Within r²SCAN, the (101) surface plane of Rh3PtGe4 (rhodium platinum germanide) [No. 6] is found to have an E_surf of 1.59 J/m^2. Within r²SCAN, intermetallic Ta2MnCo3 [No. 166] is found to have a √⟨v_F²⟩ of 1.90 10⁵ m/s, a Drude plasma frequency for E ∥ a of 2.96 eV, a plasma frequency along the b axis of 2.96 eV and a ħω_p,c of 2.57 eV.